Simulation summary

hydroxyl-terminated α-Al2O3(0001), 15.3 bridging OH per nm², reaction O-H* + SiMe3(NMe2) → O-SiMe3* + HNMe2 (first ligand exchange), 1.37 nm² cell / r²SCAN+rVV10 (remark: not checked against measurements; the by-product is still bonded) / ΔE_rxn from the separated reactants to the adsorbed products, prior to desorption 1.20 eV
hydroxylated cubic bixbyite In2O3(111) at a bridging OH coverage of 3.4 per nm², band of the O-H stretch of OH bonded to two In (one mode per cell) at the reacting site before the step O-H* + MoO2Cl2 → O-MoO2Cl* + HCl, 1.8 nm² cell / r²SCAN+rVV10 (remark: not checked against measurements) / IR band intensity per simulation cell (electric field along the surface normal) 11 km/mol
excess Co atom dissolved in methylated organosilicate (SiCOH), one –CH3 per Si, charge +1, mean over cells / r2SCAN (remark: the glass is a bond-switching model) / atoms-in-molecules charge of Co in the pre-migration state 0.81 e / initial-state total magnetic moment for migration 2 Bohr magnetons / minimum Co–neighbour separation at the beginning of the migration path 1.94 Å / lattice strain energy of the amorphous network before the migration jump 0.65 eV
wurtzite GaN (P63mc), antimony substituting for gallium (SbGa), charge +2, no free-carrier scattering, 1e20 defects/cm³ / r²SCAN + T-matrix and Boltzmann transport (remark: this method missed its lab check on dopants that give free carriers; the defect's scattering is probably a little low) / 300 K lattice thermal conductivity k_⊥c 153 W m⁻¹ K⁻¹ / lattice contribution to the thermal conductivity in the c direction at 300 K 146 W m⁻¹ K⁻¹
aminated monoclinic-phase HfO2(001) whose surface holds 3.8 bridging NH2 and 3.8 bridging OH per nm², etch step *Hf + *NH2 + HF(g) + H2O(g) → *Hf-F + H2O(g) + NH3(g) (HF turning NH2 into NH3, with H2O as the proton's relay), 1.06 nm² cell / transition-state theory on ωB97M-V//r²SCAN+rVV10 (remark: not checked against measurements; the products lie above the transition state; the surface is metastable, as it has a lower form) / log10 of the unimolecular rate constant in s⁻¹ at 25 °C, adsorbed state to transition state 10.9 / log10 of the unimolecular rate constant in s⁻¹ at 250 °C, adsorbed state to transition state 11.7 / log10 of the unimolecular rate constant in s⁻¹ at 600 °C, adsorbed state to transition state 12.1
amorphous In-Ga-Zn-O (In:Ga:Zn = 5:1:3), In atom (bonded to 5 O; to 6 O without the defect; 2.72 Å from the defect) at interstitial H (charge -1; as a hydroxyl; nearest metals Zn at 2.4 Å, In at 2.6 Å, In at 2.7 Å, In at 2.7 Å and In at 2.8 Å) / LAK on r²SCAN geometries (remark: such values missed their lab check, which had only other elements; a learned potential made the glass; it may ionize in a larger cell; metals trap two of the electrons, and in HSE06 such forms are almost never as stable as charge +1) / ¹¹⁵In NQCC (C_Q) -168 MHz
2H-WS2, interstitial iron atom (Fe_{i}) / HSE06 (remark: a lower state may be missing; this method missed its lab check) / lower limit of the stable charge states 0.00 e
low quartz (SiO2), carbon–germanium defect pair (CO–GeSi), charge 0, spin 1, about C1 symmetry, nucleus: Si with 3 O at 1.60 to 1.62 Å and 1 C at 1.79 Å, 1.79 Å from the atom with the most spin / DD-PBE0 on HSE06 geometries (remark: the isotropic part lacks core polarization) / ²⁹Si a_iso 27.6 MHz / anisotropic HF interaction constant b for ²⁹Si (defined by A∥ = a + 2b) -1.74 MHz
NHN adsorbed on W(110) / rev-vdW-DF2 / d(N_ads–W_surf), shortest 2.02 Å / adsorbate N–N bond length 1.46 Å / intramolecular N–H bond length of the adsorbed species 1.03 Å
bare (0001)-oriented ruthenium surface, ordered monolayer of the carboxylic acid C5H10O2 (R-COOH → RCOO* + ½ H2, R = butyl), 3.97 molecules per nm², 1 per cell / optB88-vdW on rev-vdW-DF2 geometries (remark: this kind of calculation missed its lab check; such changes were mostly too negative; noisy by about 0.05 eV) / ΔΦ -1.59 eV
substrate-free ZrO2 film with a thickness of 4 cation layers, cut parallel to the (011) plane of the polar Pca21 crystal, polar axis c, with 1 × (OH⁻ added on the positive face and H⁺ added on the negative face) per 38 Å² cell / r²SCAN on r²SCAN+rVV10 geometries (remark: not checked against measurements; rough, as the bare film leaves this phase) / reaction energy relative to the bare film per pair of charges added to the surfaces, with uptake of H2O (negative if favorable) -0.726 eV
S_Se point defect in suspended monolayer InSe / r²SCAN+rVV10 (remark: not checked against measurements) / formation energy when neutral (from α-S and solid Se) -0.07 eV
bare Mo(110), Cl atom (bonded to Ta) of intact adsorbed TaCl5, coverage 0.89 per nm² / RPBE ΔSCF on r²SCAN+rVV10 geometries (remark: its lab check passed, but had no case like this; at best metastable, as a reacted form is lower; a charge-transfer final state, so the main line may lie higher) / Cl 2p3/2 binding energy (referenced to the Fermi level, calibrated to one measured line) 197.54 eV
all-amorphous HfO2-on-Al2O3 stack, O vacancy (charge +2; 0.5 Å into the amorphous Al2O3 from the interface; nearest its centre are O at 1.5 Å, Hf at 2.0 Å and Al at 2.0 Å) in a stack / PBEsol on HSE06 geometries (remark: atoms' shifts narrowly missed their lab check; one small model of the interface; includes a wider rearrangement of the stack) / initial-state O 1s core-level shift (CLS) in binding energy due to the defect for a single atom at 2.8 Å from its centre (lower in value of 2 inequivalent sites there) 0.06 eV / initial-state O 1s core-level shift (CLS) in binding energy due to the defect for a single atom at 2.8 Å from its centre (higher in value of 2 inequivalent sites there) 0.31 eV / defect-induced initial-state O 1s core-level shift for one atom 3.1 Å from the defect center 0.44 eV / initial-state O 1s core-level shift (CLS) in binding energy due to the defect for a single atom at 3.2 Å from its centre (lower in value of 2 inequivalent sites there) 0.27 eV / initial-state O 1s core-level shift (CLS) in binding energy due to the defect for a single atom at 3.2 Å from its centre (higher in value of 2 inequivalent sites there) 0.77 eV / defect-induced initial-state O 1s core-level shift for one atom 3.4 Å from the defect center 0.28 eV
Si2ON2 (Cmc21), Mn on Si's site / r2SCAN / nearest-neighbour Mn–O distance, charge state -2 1.92 Å / manganese displacement from the lattice site in the -2 charge state 0.19 Å
Zr_Al at the 180° (21-30) domain wall in wurtzite AlN, an IDB* with a kink every 2½ cells, whose step moves those kinks, charge +1, one defect per 82 Å² of wall / LDA on r²SCAN+rVV10 geometries (remark: not checked against measurements) / total barrier to moving the same area of domain wall with no defect present 0.976 eV